{"formula": "2H-WS₂ (P63/mmc) with a substitutional Cl_S density of 5.7×10²⁰ cm⁻³ (1.56% of the S sublattice)", "case": "bulk vdW solid, neutral dopant array, undoped-host lattice parameters from r2SCAN+rVV10, site point group m, SOC off", "xc": "r2SCAN on r2SCAN+rVV10 geometries", "remark": "not checked against measurements; another form is close in energy, and other methods may prefer it", "Cl-projected weight of the conduction-band edge [%]": 1.5, "conduction band edge spin splitting (minority minus majority) [eV]": -0.013}